CdSSeZn (Pmm2) by PBEsol (remark: without LO-TO splitting) → top zone-centre optical mode 269 1/cm
AlCl6Cs2Li (Fm-3m), at a pressure of 1 GPa by HSE06 → computed smallest valence-to-conduction band gap at the same k-point 5.449 eV